DFT results

ωB97M-V//r²SCAN+rVV10 run on ZnEt2 adsorbed on bare tetragonal SrTiO3(001), SrO-ended, adsorbed without dissociation, 0.83/nm² (remark: not checked against measurements; the real surface's reconstruction is left out) finished: adsorption energy (negative if bound) = -1.55 eV